r²SCAN+rVV10 run on amorphous SiO2 terminated by -OSi(CH₃)₃ at 2.1 nm⁻² and -OH at 2.1 nm⁻², etch step (*O)3Si(OH) + HF(g) + HF(g) → (*O)2SiF(OH) + *OH + HF(g) (HF breaking the Si-O back bond, with a second HF as the proton's relay), scission of the 1.60 Å bond at the Si with starting Si-O bonds of 1.60, 1.61, 1.62 and 1.65 Å, in-plane cell area 1.45 nm² (remark: one patch of a glass that a learned potential made; one site of one small amorphous model) finished: ZPE correction to Ea (adsorbed state → TS) = -0.05 eV, zero-point vibrational energy (ZPVE) contribution to the transition state energy relative to isolated reactants = 0.12 eV, ΔZPE for co-adsorption of both molecules prior to reaction = 0.17 eV, zero-point vibrational energy (ZPVE) correction to the reaction energy, with reactants and products at infinite separation = 0.12 eV
PW6B95-D3(BJ)//ωB97X-D3(BJ) run on gas-phase protolysis Hf(N(CH3)2)3Cp + CH3OH → Hf(N(CH3)2)3(CH3O) + CpH (remark: the same calculation in ωB97M-V missed its lab check on transition metals' reaction enthalpies) finished: ΔH_rxn at 298 K = 19.2 kJ mol⁻¹
RPBE + harmonic transition-state theory on rescaled r²SCAN geometries and vibrations run on tetragonal Ta (P42/mnm), S diffusing interstitially, parallel to [001], where diffusion is fastest (remark: not checked against measurements) finished: log10 of the diffusion coefficient in m²/s at 100 °C = -19.2, log10 of the diffusion coefficient in m²/s at 400 °C = -13.4, log10 of the diffusion coefficient in m²/s at 800 °C = -10.8, diffusion Ea (local Arrhenius slope, 400 °C) = 0.95 eV, log₁₀ of the diffusivity prefactor in m²/s at 400 °C = -6.3
DLPNO-CCSD(T)/CBS//B3LYP-D4 plus ωB97M-V/SMD solvation run on reaction H3PO4 + Si(OH)3(OSiF(OH)2) → Si(OH)3(OP(O)(OH)2) + SiF(OH)3 in aqueous solution, 1 M undissociated species in pure water, implicit solvent only (remark: checked against only a few measurements) finished: ΔG_rxn at 25 °C = 9.6 kJ mol⁻¹